{"compound": "Ta2MoMn", "space_group": "Fm-3m", "method": "DFT (r2SCAN)", "average Bader volume of Ta [Å³]": 15.2, "average Bader volume of Mo [Å³]": 17.6, "average Bader volume of Mn [Å³]": 14.0}